Calculated properties

We ran r2SCAN+rVV10//rev-vdW-DF2 on the surface reaction CHNH2_ads → CNH2_ads + H_ads on single-crystal Rh(111) (remark: the same calculation in rev-vdW-DF2 missed its lab check; the slab's lower magnetic state isn't used) and found that its barrier height from the adsorbed reactant to the transition state is 0.45 eV. When the gas-phase dissociation HfHCl⁺ → HfCl + H⁺ is calculated with ωB97M-V//ωB97X-D3(BJ) (remark: not checked against measurements), the ΔE of dissociation at 0 K is 9.06 eV.